Simulation summary

Compound  measured  Functional  no
15R-SiC  refractive index = 2.65 (15R, in the basal plane)  r2SCAN  2.562